Calculated properties

PBEsol (partly with r²SCAN force constants) + T-matrix and Boltzmann transport run on 4H-CSi (space group P63mc), Si-site Zn (Zn_Si), polytype 4H, site Si_h, q = -2, N_def = 1E20 cm^-3, T = 300 K, BTE-RTA, carrier scattering excluded (remark: the same calculation in r2SCAN missed its lab check on dopants that give free carriers; the defect's scattering is probably a little low; from a small supercell, whose images affect the defect strongly) finished: phonon frequency (below which 50% of the heat is carried) = 2.6 THz, phonon mean free path (below which 50% of the heat is carried) = 1300 nm